Calculated properties

formula & symmetry & case & method & result \\
\hline
Mn2Fe2Al2Si5 & P-4c2 & - & r2SCAN & ρ 5.22 g/cm³; formation energy with respect to competing phases 92 meV atom⁻¹; cohesive energy of the solid 4.43 eV/atom \\
SnGeO$_3$ & R$\bar{3}$, #148 & temperature: 300, carriers: holes, doping: 19 & AMSET in r2SCAN with spin-orbit coupling & AMSET hole drift mobility at room temperature 86 cm2/V·s; S (AMSET, p = 10¹⁹ cm⁻³, T = 300 K) 189 uV/K \\
Ca7Ge2Bi2 & R-3m & - & r2SCAN & elastic shear modulus 21 GPa; Young's modulus 53 GPa \\
TiGaMgN$_3$ & Cc, #9 & - & r2SCAN & clamped-ion dielectric permittivity ε(∞) 5.83; min. optical phonon freq. (Γ point) 166 cm-1; maximum zone-center phonon frequency with LO-TO splitting 853 cm-1; average polar-mode frequency ⟨ω⟩ 479 cm-1 \\